First-principles data

At the r2SCAN+rVV10 level, the reaction NH3(g) → NH2* + H* (dissociative adsorption; NH2 goes to the Si atom and H to the C atom) at an atom of a step's edge and a top atom bonded to it (bare Si and bare C) on stepped 4H-SiC(000-1) surface with bilayer steps, H-terminated except at the reaction site (surface cell area 2.62 nm²) shows a length of the newly formed N-Si bond in the product of 1.72 Å and a length of the newly formed H-C bond in the product of 1.10 Å. At the r2SCAN+rVV10 level, the reaction Si-H* + aniline → Si-NHPh* + H2 on Si(110), with one H on each top Si atom (1.25 nm² cell) shows a N–Si bond length of the newly formed bond in the product of 1.74 Å. At the r2SCAN+rVV10 level, the reaction F* + SiMe3(NMe2) → NMe2* + SiMe3F (SiMe3(NMe2) = (dimethylamino)trimethylsilane) on amorphous SiO2 with 4.1 × 10¹⁴ F atoms/cm² (1.45 nm² surface unit cell) (remark: one patch of a glass that a learned potential made; the slab has a lower form) shows a N–Si bond length of the newly formed bond in the product of 1.67 Å. At the r2SCAN+rVV10 level, the reaction Si-H* + aniline → Si-NHPh* + H2 on β-Si3N4(0001) slab with coverages of 6.0 nm⁻² for Si-H and 6.0 nm⁻² for NH (1.50 nm² surface unit cell) shows a N–Si bond length of the newly formed bond in the product of 1.74 Å.